DFT results

crystal, symmetry, system, experiment, functional, bulk modulus [GPa]
MgTe, Fm-3m, -, -, PET-OMat-S (machine-learned potential), 46
monoclinic GeSi7, Pm, on the lattice of SnSi7, -, PBEsol, 70
WS2, Fd-3m, -, WS2 (P63/mmc): bulk modulus = 61 GPa, PBE, 78
monoclinic SnGe4Si, P2_1, -, -, MACE-MPA-0 (machine-learned potential), 64